DFT results

reaction Ru(CH2CHCHCH2)(PhEt)* → Ru(CH2CHCHCH2)* + PhEt* on Ru(0001) precovered with 7.5 CO per nm², 1.59 nm² cell, PhEt: ethylbenzene | harmonic transition-state theory on RPBE//rev-vdW-DF2 (remark: an adsorbate's ring lies on the surface, and has nearly left its metal; an adsorbed state may be short-lived; may be too fast, as any rise to the separated fragments isn't counted; the reactant is unbound in this method, so this means little) | base-10 logarithm of the forward reaction rate constant in s⁻¹ at 200 °C: 7.4 | base-10 logarithm of the forward reaction rate constant in s⁻¹ at 300 °C: 8.5 | base-10 logarithm of the forward reaction rate constant in s⁻¹ at 400 °C: 9.3
the reaction Mo(N(CH3)2)4* → Mo(N(CH3)2)3* + N(CH3)2* on Mo(321) precovered with 5.4 Si per nm², 1.67 nm² cell | harmonic transition-state theory on RPBE//rev-vdW-DF2 (remark: the barrier may be too high, as the path starts above the reactants' lowest state; only an estimate, as no saddle converged; may be too fast, as any rise to the separated fragments isn't counted; the reactant is unbound in this method, so this means little) | base-10 logarithm of the forward reaction rate constant in s⁻¹ at 200 °C: 3.8 | base-10 logarithm of the forward reaction rate constant in s⁻¹ at 300 °C: 5.5 | base-10 logarithm of the forward reaction rate constant in s⁻¹ at 400 °C: 6.7
CH2C(O)CHC(CH)O + O → CH2C(O)CHC(C)O + OH reaction with all species adsorbed on Rh(100) | harmonic transition-state theory on r2SCAN+rVV10//rev-vdW-DF2 (remark: the same calculation in rev-vdW-DF2 missed its lab check on barriers) | log10 of the forward rate constant in s⁻¹ at 200 °C, per site at unit coverages: 1.3 | log10 of the forward rate constant in s⁻¹ at 300 °C, per site at unit coverages: 3.3 | log10 of the forward rate constant in s⁻¹ at 400 °C, per site at unit coverages: 4.7 | log10(k_rev/s⁻¹) at 300 °C, per site at unit coverages: 2.6
the reaction Ti(N(CH3)2)2Cl2* → Ti(CH3NCH2)(N(CH3)2)Cl2* + H* on Al-terminated γ-TiAl(110) precovered with 7.3 Cl per nm², 1.37 nm² cell | harmonic transition-state theory on RPBE//rev-vdW-DF2 (remark: the surface itself rearranges; the layer rearranges into a lower form than its reference; the layer has a lower arrangement that the search missed; the barrier may be too high, as the path starts above the reactants' lowest state; counts from the reactant's rearranged layer; the top may be too high, as its layer is in a higher form than the reactant's; the search may have missed a lower arrangement of the layer; may include a further rebuilding of the surface; the layer is metastable; the barrier may be too low, as DFT didn't follow the whole path; may be too fast, as any rise to the separated fragments isn't counted; the reactant is unbound in this method, so this means little) | base-10 logarithm of the forward reaction rate constant in s⁻¹ at 200 °C: -18.8 | base-10 logarithm of the forward reaction rate constant in s⁻¹ at 300 °C: -14.0 | base-10 logarithm of the forward reaction rate constant in s⁻¹ at 400 °C: -10.5
reaction Al(Me-amd)(CH3)* → Al(Me-amd)* + CH3* on Al/Cu-terminated θ-CuAl2(101), Me-amd: N,N'-dimethylacetamidinate | harmonic transition-state theory on r2SCAN+rVV10//rev-vdW-DF2 (remark: the same calculation in rev-vdW-DF2 missed its lab check on barriers) | base-10 logarithm of the forward reaction rate constant in s⁻¹ at 200 °C: 6.7 | base-10 logarithm of the forward reaction rate constant in s⁻¹ at 300 °C: 7.9 | base-10 logarithm of the forward reaction rate constant in s⁻¹ at 400 °C: 8.7 | log10(k_rev/s⁻¹) at 300 °C, per site at unit coverages: 8.8
surface reaction CH3NC(CH3)NCH2_ads → CH3NC(CH3)NCH_ads + H_ads on CoSi2(110), Co/Si termination | harmonic transition-state theory on r2SCAN+rVV10//rev-vdW-DF2 (remark: the same calculation in rev-vdW-DF2 missed its lab check on barriers) | base-10 logarithm of the forward reaction rate constant in s⁻¹ at 200 °C: 5.4 | base-10 logarithm of the forward reaction rate constant in s⁻¹ at 300 °C: 6.8 | base-10 logarithm of the forward reaction rate constant in s⁻¹ at 400 °C: 7.7 | log10(k_rev/s⁻¹) at 300 °C, per site at unit coverages: 10.2 | log10 of the reactive sticking coefficient at 300 °C: 0.0
surface reaction AlI3(ads) → AlI2(ads) + I(ads) on Al/Ni-terminated NiAl(110) initially covered with CH2CHCH2 at 3.2 per nm², surface cell area 0.94 nm² | harmonic transition-state theory on rev-vdW-DF2 (remark: this method missed its lab check on clean surfaces' barriers; the layer rearranges into a higher form than its reference, and a lower one may exist; the surface itself rearranges; may be too fast, as any rise to the separated fragments isn't counted) | base-10 logarithm of the forward reaction rate constant in s⁻¹ at 200 °C: 8.3 | base-10 logarithm of the forward reaction rate constant in s⁻¹ at 300 °C: 9.0 | base-10 logarithm of the forward reaction rate constant in s⁻¹ at 400 °C: 9.5
CH3CH2I* → CH2CH2I* + H* on Ir(111) precovered with 2.9 PF3/nm², surface cell area 1.03 nm² | harmonic transition-state theory on r2SCAN+rVV10//rev-vdW-DF2 (remark: the same calculation in rev-vdW-DF2 missed its lab check on clean surfaces' barriers) | base-10 logarithm of the forward reaction rate constant in s⁻¹ at 200 °C: 3.2 | base-10 logarithm of the forward reaction rate constant in s⁻¹ at 300 °C: 4.7 | base-10 logarithm of the forward reaction rate constant in s⁻¹ at 400 °C: 5.8 | log10(k_rev/s⁻¹) at 300 °C, per site at unit coverages: 4.0
surface reaction CCN_ads → CN_ads + C_ads over Pt(111) | harmonic transition-state theory on rev-vdW-DF2 (remark: this method missed its lab check on barriers) | base-10 logarithm of the forward reaction rate constant in s⁻¹ at 200 °C: -1.5 | base-10 logarithm of the forward reaction rate constant in s⁻¹ at 300 °C: 1.0 | base-10 logarithm of the forward reaction rate constant in s⁻¹ at 400 °C: 2.8 | log10(k_rev/s⁻¹) at 300 °C, per site at unit coverages: 3.7
surface reaction CH3CH(CH3)OH_ads → CH3CH(CH3)O_ads + H_ads on Ti5Si3(0001), Si/Ti termination | harmonic transition-state theory on optB88-vdW//rev-vdW-DF2 (remark: the same calculation in rev-vdW-DF2 missed its lab check on barriers; the program warned about an electronic state; the saddle is mainly another motion than the bond's breaking) | base-10 logarithm of the forward reaction rate constant in s⁻¹ at 200 °C: 11.4 | base-10 logarithm of the forward reaction rate constant in s⁻¹ at 300 °C: 11.4 | base-10 logarithm of the forward reaction rate constant in s⁻¹ at 400 °C: 11.5 | log10(k_rev/s⁻¹) at 300 °C, per site at unit coverages: -14.7 | log10 of the reactive sticking coefficient at 300 °C: 0.0
Ta(CH3O)5(NH2)* → Ta(CH3O)5* + NH2* on the N-terminated ε-TaN(10-11) surface | harmonic transition-state theory on optB88-vdW//rev-vdW-DF2 (remark: the same calculation in rev-vdW-DF2 missed its lab check on barriers) | base-10 logarithm of the forward reaction rate constant in s⁻¹ at 200 °C: 10.1 | base-10 logarithm of the forward reaction rate constant in s⁻¹ at 300 °C: 10.6 | base-10 logarithm of the forward reaction rate constant in s⁻¹ at 400 °C: 11.0 | log10(k_rev/s⁻¹) at 300 °C, per site at unit coverages: -9.6
hydrogen loss from adsorbed SiHBr3 (SiHBr3* → SiBr3* + H*) on the Si/Ti-terminated C54-TiSi2(131) slab with bulk axes a < b < c | harmonic transition-state theory on RPBE//rev-vdW-DF2 (remark: it probably has a faster way to split) | base-10 logarithm of the forward reaction rate constant in s⁻¹ at 200 °C: 12.9 | base-10 logarithm of the forward reaction rate constant in s⁻¹ at 300 °C: 13.0 | base-10 logarithm of the forward reaction rate constant in s⁻¹ at 400 °C: 13.0 | log10(k_rev/s⁻¹) at 300 °C, per site at unit coverages: 2.4 | log10 of the reactive sticking coefficient at 300 °C: -2.4
reaction Ni(CH2CHCH2)(Cp)* → Ni(CH2CHCH)(Cp)* + H* on Ni/Si-terminated NiSi(111) precovered with 5.2 Cl per nm², surface cell area 1.16 nm² | harmonic transition-state theory on rev-vdW-DF2 (remark: this method missed its lab check on clean surfaces' barriers; the layer rearranges into a higher form than its reference, and a lower one may exist; the search may have missed a lower arrangement of the layer; the barrier may be too low, as DFT didn't follow the whole path; may be too fast, as any rise to the separated fragments isn't counted) | base-10 logarithm of the forward reaction rate constant in s⁻¹ at 200 °C: 5.7 | base-10 logarithm of the forward reaction rate constant in s⁻¹ at 300 °C: 6.7 | base-10 logarithm of the forward reaction rate constant in s⁻¹ at 400 °C: 7.5
surface step AlH2* + CuCl* → AlH2Cl* + Cu* on the Al/Cu-terminated (001) surface of η2-CuAl, indexed with b < c < a | harmonic transition-state theory on optB88-vdW//rev-vdW-DF2 (remark: the same calculation in rev-vdW-DF2 missed its lab check on barriers; the saddle is only one stage's, and another may be higher; DFT didn't follow the whole path) | log10 of the forward rate constant in s⁻¹ at 200 °C, per site at unit coverages: 8.0 | log10 of the forward rate constant in s⁻¹ at 300 °C, per site at unit coverages: 8.7 | log10 of the forward rate constant in s⁻¹ at 400 °C, per site at unit coverages: 9.3 | log10(k_rev/s⁻¹) at 300 °C, per site at unit coverages: 9.9
surface reaction HfH(NH)F_ads → HfH(NH)_ads + F_ads on HfN(100), Hf/N termination | harmonic transition-state theory on RPBE//rev-vdW-DF2 | base-10 logarithm of the forward reaction rate constant in s⁻¹ at 200 °C: -3.2 | base-10 logarithm of the forward reaction rate constant in s⁻¹ at 300 °C: -0.5 | base-10 logarithm of the forward reaction rate constant in s⁻¹ at 400 °C: 1.4 | log10(k_rev/s⁻¹) at 300 °C, per site at unit coverages: 4.1
SiHCl3(ads) → SiHCl2(ads) + Cl(ads) on NbSi2(10-12) (Si termination, Si precoverage 13.7 nm⁻²), surface cell area 1.53 nm² | harmonic transition-state theory on optB88-vdW//rev-vdW-DF2 (remark: the same calculation in rev-vdW-DF2 missed its lab check on clean surfaces' barriers; the layer has a lower arrangement that the search missed) | base-10 logarithm of the forward reaction rate constant in s⁻¹ at 200 °C: 3.5 | base-10 logarithm of the forward reaction rate constant in s⁻¹ at 300 °C: 5.1 | base-10 logarithm of the forward reaction rate constant in s⁻¹ at 400 °C: 6.1 | log10 of the reactive sticking coefficient at 300 °C: -6.0
the reaction Co(CH2CHCH2)(CO)3* → Co(CH2CHCH)(CO)3* + H* on Co/Si-terminated CoSi(100) precovered with 20.5 Co per nm², 1.56 nm² cell | harmonic transition-state theory on optB88-vdW//rev-vdW-DF2 (remark: the same calculation in rev-vdW-DF2 missed its lab check on clean surfaces' barriers; an adsorbed state may be short-lived; it may split as it lands; DFT didn't follow the whole path; may be too fast, as any rise to the separated fragments isn't counted) | base-10 logarithm of the forward reaction rate constant in s⁻¹ at 200 °C: 4.4 | base-10 logarithm of the forward reaction rate constant in s⁻¹ at 300 °C: 6.0 | base-10 logarithm of the forward reaction rate constant in s⁻¹ at 400 °C: 7.1
reaction RhCl3* + H* → RhCl2* + HCl* on Si-terminated MnP-type RhSi(011) (axes b < a < c) precovered with 15.2 H per nm², surface cell area 1.58 nm² | harmonic transition-state theory on optB88-vdW//rev-vdW-DF2 (remark: the same calculation in rev-vdW-DF2 missed its lab check on clean surfaces' barriers; an adsorbed state may be short-lived; the barrier may be too low, as DFT didn't follow the whole path; a lower path may have been missed; may be too fast, as any rise to the separated fragments isn't counted) | log10 of the forward rate constant in s⁻¹ at 200 °C, per site at unit coverages: 1.6 | log10 of the forward rate constant in s⁻¹ at 300 °C, per site at unit coverages: 3.8 | log10 of the forward rate constant in s⁻¹ at 400 °C, per site at unit coverages: 5.4
surface reaction N(CH3)2_ads → CH3NCH2_ads + H_ads on RuAl(110), Al/Ru termination | harmonic transition-state theory on r2SCAN+rVV10//rev-vdW-DF2 (remark: the same calculation in rev-vdW-DF2 missed its lab check on barriers; the slab's lower magnetic state isn't used) | base-10 logarithm of the forward reaction rate constant in s⁻¹ at 200 °C: 11.2 | base-10 logarithm of the forward reaction rate constant in s⁻¹ at 300 °C: 11.5 | base-10 logarithm of the forward reaction rate constant in s⁻¹ at 400 °C: 11.7 | log10(k_rev/s⁻¹) at 300 °C, per site at unit coverages: 2.7
reaction MoI2* + H* → MoI* + HI* on Si-terminated Mo5Si3(110) | harmonic transition-state theory on r2SCAN+rVV10//rev-vdW-DF2 (remark: the same calculation in rev-vdW-DF2 missed its lab check on barriers; the path's real top is probably higher; only an estimate, as no saddle converged) | log10 of the forward rate constant in s⁻¹ at 200 °C, per site at unit coverages: -17.5 | log10 of the forward rate constant in s⁻¹ at 300 °C, per site at unit coverages: -12.1 | log10 of the forward rate constant in s⁻¹ at 400 °C, per site at unit coverages: -8.2 | log10(k_rev/s⁻¹) at 300 °C, per site at unit coverages: 11.1
dissociative loss of acac from Al(acac)Cl2* to AlCl2* and acac* on the Al-terminated Ni2Al3(10-11) face, acac: acetylacetonate | harmonic transition-state theory on r2SCAN+rVV10//rev-vdW-DF2 (remark: the same calculation in rev-vdW-DF2 missed its lab check on barriers; DFT didn't follow the whole path) | base-10 logarithm of the forward reaction rate constant in s⁻¹ at 200 °C: -2.6 | base-10 logarithm of the forward reaction rate constant in s⁻¹ at 300 °C: 0.2 | base-10 logarithm of the forward reaction rate constant in s⁻¹ at 400 °C: 2.2 | log10(k_rev/s⁻¹) at 300 °C, per site at unit coverages: 5.1 | log10 of the reactive sticking coefficient at 300 °C: 0.0
Ni(CH2CHCH2)2* dissociation into Ni(CH2CHCH2)(CH2CHCH)* and H* on Si-terminated NiSi2(111) with 15.6 preadsorbed Ni atoms per nm², surface cell area 1.15 nm² | harmonic transition-state theory on r2SCAN+rVV10//rev-vdW-DF2 (remark: the same calculation in rev-vdW-DF2 missed its lab check on clean surfaces' barriers; an adsorbed state may be short-lived; the barrier may be too low, as DFT didn't follow the whole path; may be too fast, as any rise to the separated fragments isn't counted) | base-10 logarithm of the forward reaction rate constant in s⁻¹ at 200 °C: 8.8 | base-10 logarithm of the forward reaction rate constant in s⁻¹ at 300 °C: 9.5 | base-10 logarithm of the forward reaction rate constant in s⁻¹ at 400 °C: 10.0
cleavage of MoF6* into MoF5* + F* on a Mo3Si(110) slab terminated by Si and pre-covered by 5.9 CH3 per nm², surface cell area 1.35 nm² | harmonic transition-state theory on rev-vdW-DF2 (remark: this method missed its lab check on clean surfaces' barriers; the layer rearranges into a higher form than its reference, and a lower one may exist; DFT didn't follow the whole path; may be too fast, as any rise to the separated fragments isn't counted) | base-10 logarithm of the forward reaction rate constant in s⁻¹ at 200 °C: 6.0 | base-10 logarithm of the forward reaction rate constant in s⁻¹ at 300 °C: 6.9 | base-10 logarithm of the forward reaction rate constant in s⁻¹ at 400 °C: 7.6
reaction SiF* → F* + Si* on Si-terminated tetragonal WSi2(112) precovered with 12.1 O per nm², surface cell area 1.24 nm² | harmonic transition-state theory on rev-vdW-DF2 (remark: this method missed its lab check on clean surfaces' barriers; the surface itself rearranges; the layer rearranges into a higher form than its reference, and a lower one may exist; an adsorbed state may be short-lived; may include a further rebuilding of the surface) | base-10 logarithm of the forward reaction rate constant in s⁻¹ at 200 °C: 7.2 | base-10 logarithm of the forward reaction rate constant in s⁻¹ at 300 °C: 8.1 | base-10 logarithm of the forward reaction rate constant in s⁻¹ at 400 °C: 8.8